According to HSE06, Zn-site Ru in ordered Mg0.25Zn0.75Se [No. 215] (atomically ordered alloy) has a d_min(Ru–Se), q = +2 of 2.36 Å, a distance of the Ru atom from the lattice site, charge +2 of 0.02 Å, a d_min(Ru–Se), q = +1 of 2.40 Å, a distance of the Ru atom from the lattice site, charge +1 of 0.10 Å, a d_min(Ru–Se), q = 0 of 2.53 Å and a distance of the Ru atom from the lattice site, charge 0 of 0.00 Å.